Within r2SCAN meta-GGA, Mn7Fe5Ge6 in Amm2, No. 38 is found to have a theoretical band-gap energy of 0.0 eV.
Within r2SCAN meta-GGA, Zn3Be13O16 in I-43m, No. 217 is found to have a formation energy from the elements of -2.6 eV/atom.
Within r2SCAN meta-GGA, TiTcSi in P-62m, No. 189 is found to have an incompressibility of 218 GPa.
Within r2SCAN meta-GGA, the (001) Mg3Pd13Si2 surface in P4/mmm, No. 123 is found to have a surface energy γ of 1.4 J/m².
K2Ni7O14 in R-3, No. 148 was studied in r²SCAN+U+rVV10, where its magnetic moment per atom equals 0.0 Bohr magnetons per atom.
the (110) GaF3 surface in Pm-3m, No. 221 was studied in r2SCAN meta-GGA (remark: may be polar), where its surface energy γ equals 2.6 J/m².
Within r²SCAN+rVV10, the (001) Ba2HfSe2S2 surface in I4/mmm, No. 139 is found to have a depth of the valence band maximum below the vacuum level in semilocal DFT of 4.84 eV and a χ (semilocal DFT) of 3.91 eV.
Within r2SCAN meta-GGA, Ta4Co2C in Fd-3m, No. 227 is found to have a magnetic moment per atom of 0.5 Bohr magnetons per atom.
gamma-Cu2V2O7 was studied in r²SCAN+U+rVV10, where its modulus of rigidity (G) equals 31 GPa and its Young's modulus equals 72 GPa.
K3Na3LiAl3Ge2O12 in P1, No. 1 was studied in r2SCAN meta-GGA, where its theoretical band-gap energy equals 3.6 eV.
Y2Ru3Ga in R-3m, No. 166 was studied in r2SCAN meta-GGA (remark: the magnetic order is undecided), where its magnetic moment per atom equals 0.3 Bohr magnetons per atom.
Li2CaZrF8 in I-4, No. 82 was studied in HSE06 hybrid DFT, where its volume equals 12 Å³/atom.